First-principles data

With PBE, we obtain for nickel hydride (NiH) [Fm-3m, #225] (compare: elements) a volume in PBE of 6.45 Å³ per atom and a formation energy in PBE of -0.032 eV per atom. In the lab, it shows a formation enthalpy of -4.4 kJ/mol.

With phonons at Γ and the response to a field (r2SCAN), we obtain for Au3NbTe4 [P-43m] (temperature: 300, bands: hse06, carriers: electrons, doping: 19) a static permittivity, as AMSET was given it of 10.6 and a polar phonon's effective energy of 10 meV.

With r2SCAN, we obtain for Li2SiAs2 [P-4m2] a volume of 18.4 Å³/atom.

With HSE06, we obtain for Na4CdAs2 [R-3m] a formation energy of -0.45 eV/atom.

Calculations on Sb3TiZr2 [R-3m, #166] with r2SCAN+rVV10 yield a volume of 23.8 Å³/atom.

Calculations on GaInS4Zn [I-4, #82] (temperature: 300, doping: 19) with r2SCAN's bands with HSE06's correction to the gap (without spin-orbit coupling) yield a calculated band gap of the bands used, negative for an overlap of 3.06 eV.

Calculations on LaAc2Bi3Te2 [I4/mmm] with r2SCAN yield a volume of 36.5 Å³/atom.

Calculations on InPS4 [I-4, #82] with r2SCAN+rVV10 yield a hydrostatic piezoelectric coefficient of 0.0 pC/N, a largest piezoelectric shear coefficient of 21.4 pC/N and a largest coupling of a shear thickness vibration of 2.8 %.